Calculated properties

Task: estimate the PBEsol result for a Te dopant on a S site in Sc$_2$SbS in R$\bar{3}$m, #166 (1 in 7).
Answer: substitution energy E$_{sub}$ 1.66 eV

Task: estimate the PET-OMat-S (machine-learned potential) result for a Sn dopant on a Cu site (site 2 of 2) in famatinite (Cu$_3$SbS$_4$) (1 in 12).
Answer: substitution energy E$_{sub}$ 0.84 eV

Task: estimate the PET-OMAD-S (machine-learned potential) result for As substituting for C (next to 3 Nb and 1 Si) in NbMo2SiC4 in P3m1 (1 in 16).
Answer: substitution energy E$_{sub}$ 0.44 eV

Task: estimate the PET-OMAD-S (machine-learned potential) result for an Al dopant on an In site (site 3 of 3) in NiIn$_6$ in P4/mmm, #123 (1 in 24) (remark: doubtful: the cells may differ in a second way, such as a distortion that only some of them made, so their differences needn't come from the stated change).
Answer: substitution energy E$_{sub}$ 0.06 eV

Task: estimate the r²SCAN+D3(BJ) result for a Ge dopant on a Si site in Ti$_4$Si$_2$CN in P$\bar{3}$m1, #164 (1 in 8).
Answer: substitution energy E$_{sub}$ 0.01 eV

Task: estimate the r2SCAN result for a Rb dopant on a Ba site in BaAg$_2$Sn$_2$ in I4/mmm, #139 (1 in 5).
Answer: substitution energy E$_{sub}$ 1.89 eV

Q: What does PBEsol give for a Ga dopant on an Al site in Ba$_2$WAlO$_6$ in Fm$\bar{3}$m, #225 (1 in 4)?
A: The substitution energy E$_{sub}$ is 2.97 eV.

Q: What does SevenNet-0 (machine-learned potential) give for a Ge dopant on a Rh site in L10 VRh (1 in 16)?
A: The substitution energy E$_{sub}$ is -0.13 eV.

Task: estimate the r²SCAN+D3(BJ) result for a Sb dopant on a Te site (site 1 of 3) in In$_4$SSe$_2$Te$_3$ in Cm, #8 (1 in 9).
Answer: substitution energy E$_{sub}$ 1.18 eV

Q: What does MS-B86bl give for Al substituting for Ir in L10 VIr in P4/mmm (1 in 16) (remark: doubtful: it includes the strain energy of another functional's geometry)?
A: The substitution energy E$_{sub}$ is 0.00 eV.

Task: estimate the HSE06 result for a Ge dopant on an Al site (10-fold site) in PdAl$_2$ in Pnma, #62 (1 in 16).
Answer: substitution energy E$_{sub}$ 0.94 eV

Task: estimate the r2SCAN result for an Au dopant on a Rh site (next to 8 Mg and 4 Rh) in Mg$_2$WRh$_3$ in P4/mmm, #123 (1 in 12).
Answer: substitution energy E$_{sub}$ -0.46 eV